{"formula": "Ru4Zn2SnGe", "sg": "P4/mmm, tetragonal", "case": "lattice parameters set to Ru4Zn2GaGe values", "xc": "DFT (PBEsol)", "phonon-limited basal-plane resistivity at 300 K [μΩ·cm]": 12.41, "phonon-limited resistivity along the c axis at 300 K [μΩ·cm]": 13.73, "electron-phonon coupling strength λ": 0.370, "mean free path of electrons at 300 K [nm]": 5.560}